DFT results

WC run on orthorhombic Al1 Ga4 Sb5 in Imm2 finished: formation energy = -0.13 eV/atom